First-principles data

| Crystal | Space group | System | Functional | Remark | Result | experiment |
|---|---|---|---|---|---|---|
| monoclinic Hf3V4N7 | C2/m, No. 12 | - | PBEsol | - | density of states within about 0.4 eV of the Fermi level 0.377 states/eV per atom; shear modulus (Hill average) 151.3 GPa; Young's modulus (Hill average) 381.9 GPa; Poisson's ratio (Hill average) 0.262; longitudinal speed of sound in a polycrystal 6.863 km/s; transverse speed of sound in a polycrystal 3.897 km/s | - |
| CrFe5Al2 | I4/mmm | +1.2% uniaxial strain along [001] | LDA | - | net moment 0.43 μB per atom | - |
| tetragonal MoPd7 | I4/mmm, No. 139 | -1.5% (100) biaxial strain | PET-MAD-S 1.6 (machine-learned potential) | - | energy relative to the unstrained cell 4.697 meV/atom; mean in-plane stress, positive in tension -3.491 GPa | - |
| monoclinic Sr2CdGeN | P21/m, No. 11 | (001)-plane biaxial strain: -3%, cell clamped out of plane | r2SCAN+D3(BJ) | doubtful | energy relative to the unstrained cell 19.00 meV/atom | - |
| tetragonal PtPd2In | P4/mmm, No. 123 | - | optB88-vdW | - | elastic Debye temperature 237.6 K | - |
| rhombohedral CsOsF6 | R-3m, No. 166 | uniaxial strain ∥ [1-100]: -0.5% | HSE06 | - | volume 19.5 Å³ per atom | - |
| trigonal Ti3TaAl2C2 | P3m1, No. 156 | -0.75% (10-10) biaxial strain | PET-OMAD-S (machine-learned potential) | - | energy relative to the unstrained cell 1.504 meV/atom; mean in-plane stress, positive in tension -2.418 GPa | - |
| orthorhombic Y6Rh2Al5GaGe4 | Amm2, No. 38 | - | PBEsol | - | energy of formation -0.92 eV per atom | - |
| Li2CdGeSe2Te2 | Ama2 | - | PBEsol | - | energy of formation -0.48 eV per atom | - |
| trigonal BaLuP2O8 | P-3m1, No. 164 | +1% (0001) biaxial strain | PET-OMAD-S (machine-learned potential) | - | energy relative to the unstrained cell 1.142 meV/atom; mean in-plane stress, positive in tension 1.114 GPa | - |
| Nb2MoS2Se4 | P3m1 | -1.2% uniaxial strain along [11-20] | rev-vdW-DF2 | - | volume 21.0 Å³ per atom | - |
| monoclinic Sr3Ga2As4 | C2/m, No. 12 | under uniaxial strain of +1% in the [010] direction, other dimensions fixed | r2SCAN | - | density of states within about 0.2 eV of the Fermi level 0.054 states/eV per atom; energy relative to the unstrained cell 0.664 meV/atom; uniaxial stress, positive in tension 0.894 GPa | - |
| tetragonal LaPtAsO | P4/nmm, No. 129 | - | MACE-MPA-0 (machine-learned potential) | - | bulk modulus 87 GPa | - |
| Zn4BiSe2Cl | I4/mmm | - | SCAN+rVV10 | - | density of states within about 0.2 eV of the Fermi level 0.305 states/eV per atom | - |
| monoclinic AgNiF4 | P21/c, No. 14 | up-up-down-down spin configuration | PBEsol+U | - | net moment 0.00 μB per atom | - |
| InSb | C2/m | - | HSE06 | - | calculated band gap 0.00 eV | InSb (cubic, F-43m): band gap = 0.18 eV (300 K) |
| HTT La2NiO4 | - | - | rVV10 | - | density of states within about 0.2 eV of the Fermi level 0.228 states/eV per atom; spin polarisation near the Fermi level -36.88 %; largest spin moment on one atom 1.002 μB | La2NiO4 (phase not stated): ordered moment = 1.68 μB (for Ni, neutron diffraction) |
| Ti2SbBi | R-3m | - | PET-OMat-S (machine-learned potential) | - | shear modulus (Hill average) 24.27 GPa; Young's modulus (Hill average) 65.73 GPa; elastic constant C11 116.3 GPa; elastic constant C12 45.15 GPa; elastic constant C13 69.26 GPa; elastic constant C33 80.23 GPa | - |
| tetragonal Sr2TaPt4Si3 | P-4m2, No. 115 | - | PET-OMat-S (machine-learned potential) | - | elastic constant C44 55.01 GPa; Poisson's ratio (Hill average) 0.373; longitudinal speed of sound in a polycrystal 3.927 km/s; transverse speed of sound in a polycrystal 1.769 km/s; elastic Debye temperature 221.7 K | - |
| tetragonal CaTiO3 perovskite | - | under uniaxial strain of +2.4% in the [100] direction, other dimensions fixed | LDA | doubtful | mean electron mass 0.84 electron masses | - |
| hexagonal Ti2Te | P63/mmc, No. 194 | - | PET-MAD-S 1.6 (machine-learned potential) | - | bulk modulus 99 GPa | - |
| MoCo2CuAl4 | R-3m | - | MACE-MPA-0 (machine-learned potential) | - | bulk modulus 167 GPa | - |
| rhombohedral BaBiO3 | R-3, No. 148 | under +2.4% shear between [0001] and [11-20] | HSE06 | - | shear stress 0.843 GPa | - |
| tetragonal Sn2Zr2O | P4/mmm, No. 123 | - | r2SCAN | - | energy of formation -0.86 eV per atom | - |
| hexagonal Mg4IrPtAl2 | P-6m2, No. 187 | under 6 GPa | r2SCAN | - | lattice constant a 4.266 Å; lattice constant c 8.424 Å; density 6.735 g/cm³; mean distance to the nearest neighbour 2.619 Å; shortest distance from Al to its first shell of neighbours 2.463 Å; longest distance from Al to its first shell of neighbours 2.463 Å | - |
| orthorhombic HfCuPb | Pnma, No. 62 | - | r2SCAN | - | reflectance at 589 nm 51.41 %; refractive index at 589 nm 3.478; refractive index at 193 nm 1.314; extinction coefficient at 193 nm 2.598 | - |
| orthorhombic RuAgCo | Pmm2, No. 25 | - | PBEsol | doubtful: two programs disagree under PBEsol | extinction coefficient at 589 nm 4.986; extinction coefficient at 193 nm 1.909 | - |
| cubic Mg6TiSe8 | Fm-3m, No. 225 | - | PBEsol+U | - | mean electron mass 1.54 electron masses | - |
| KH2PO3Se | Cm | +1.2% shear strain between [100] and [010] | PBEsol | - | energy relative to the unstrained cell 0.157 meV/atom; shear stress 0.279 GPa | - |
| rhombohedral CdGeO3 | R-3c, No. 167 | - | RPA@r2SCAN | - | energy of formation -1.59 eV per atom | - |
| trigonal TiRuIr2Si5 | P3m1, No. 156 | at the lattice parameters of TiRuNi2Si5 | MS2 | - | density of states within about 0.2 eV of the Fermi level 0.480 states/eV per atom | - |
| rhombohedral ScCuTe2 | R-3m, No. 166 | - | r2SCAN+rVV10 | - | volume 23.9 Å³ per atom | - |